{"compound": "monoclinic Ti4V2Zn3C3", "space_group": "C2/c, no. 15", "method": "r2SCAN", "formation enthalpy [eV/atom]": -0.58}